r²SCAN on HSE06 geometries run on monoclinic HfO2, zirconium-for-hafnium substitution complexed with a silicon-for-hafnium substitution (ZrHf–SiHf), charge +1, spin 1/2, about C1 symmetry, nucleus: Hf with 7 O at 2.02 to 2.27 Å, 2.15 Å from the atom with the most spin (remark: the isotropic part lacks core polarization) finished: Hf-177 isotropic HFCC = -8.59 MHz, ¹⁷⁷Hf anisotropic hyperfine parameter b (A∥ = a + 2b) = 0.68 MHz